Formula  Symmetry  System  Functional  Remark  Result
TiAsPS$_{6}$  R3, #146  -  rVV10  -  elastic stiffness coefficient c$_{33}$ 32.79 GPa; elastic stiffness coefficient c$_{44}$ 7.73 GPa; ω$_{max}$(Γ) of the simulation cell 516.2 cm⁻¹; mixing energy relative to TiP$_{2}$S$_{6}$ and TiAs$_{2}$S$_{6}$ in the R3 structure 5.043 meV per atom; Poisson's ratio from the Hill-averaged bulk and shear moduli 0.237
HfZnGa$_{2}$  P4/mmm, #123  -  MACE-MPA-0 (machine-learned potential)  -  G$_{H}$ 66.76 GPa; E$_{Hill}$ 170.8 GPa; elastic stiffness coefficient c$_{11}$ 200.0 GPa; elastic stiffness coefficient c$_{12}$ 88.04 GPa; elastic stiffness coefficient c$_{13}$ 93.81 GPa; elastic stiffness coefficient c$_{33}$ 207.0 GPa
AlVO$_{4}$ (aluminium orthovanadate)  F$\bar{4}$3m, #216  ε$_{biax}$ = +2% in the (001) plane, all other strains zero  DFT (r2SCAN)  without LO-TO splitting  highest Γ-point phonon frequency 999 cm⁻¹
Ga$_{5}$PAs$_{3}$Sb  R3m, #160  -  GFN1-xTB (tight binding)  -  average volume per atom 25 Å^3/atom